Calculated properties

1. chalcopyrite CuAlS2 (I-42d): DFT-HSE06 formation energy -1.0 eV per atom
2. 1T-HfSe2 (P-3m1), scheme: MBD-FI, parts: layers: HSE06+MBD-FI exfoliation energy in HSE06+MBD-FI 16.3 meV/Å²
3. CuMgF5 (C2/c, #15): DFT-r2SCAN shear modulus 34 GPa, Young's modulus 91 GPa
4. K3AsSe3 (P213): r²SCAN+rVV10 bulk modulus 17 GPa
5. Mg2ZnSeS2 (Cmc2_1, #36), (110) slab: r²SCAN+rVV10 semilocal electron affinity 3.10 eV, semilocal ionisation energy 6.60 eV
6. NbPSe (Immm, #71), (011) slab: RPBE adsorption energy of O by RPBE 0.55 eV
7. KTlS3 (Cmc2_1, #36): DFT-HSE06 theoretical least direct gap 1.72 eV, theoretical band gap with spin-orbit coupling 1.44 eV
8. Zr4CO (Pnc2, #30): DFT-r2SCAN net magnetic moment 0.0 μB per atom
9. Sc2Ti2O7 (C2/m, #12): r²SCAN+U elongation of the equilibrium shape 1.018, flatness of the equilibrium shape 1.08, share of the equilibrium shape on its main form of face 30 %, mean surface energy of the equilibrium shape 1.12 J/m², formation energy of a 5 nm particle -3.461 eV per atom, sphericity of the equilibrium shape 0.93
10. Nb6OsPt (Pm-3, #200), (321) slab: DFT-r2SCAN surface energy 2.8 J/m²
11. Sr3HgGa8(SeO3)16 (P1, #1): HSEsol formation energy -1.4 eV per atom
12. Ag2SiSe3 (P2_1/c, #14), (100) slab: DFT-r2SCAN surface energy 0.3 J/m²